First-principles data

[r2SCAN+rVV10] β-Si3N4(0001) with 6.0 F and 6.0 NH per nm², etch step (*N)2SiF2 + CF4(g) → (*N)SiF3 + *N(CF3) (CF4 breaking the Si-N back bond; once the site has reacted with 1 HF; the site also has a dative bond to *NH2), 1.50 nm² cell (remark: this method missed its lab check on barriers): activation energy E_a with respect to the adsorbed reactant state = 3.19 eV, TS energy relative to isolated reactants = 2.94 eV, backward barrier = 2.89 eV, overall energy barrier (largest rise from any state to a later one) = 3.19 eV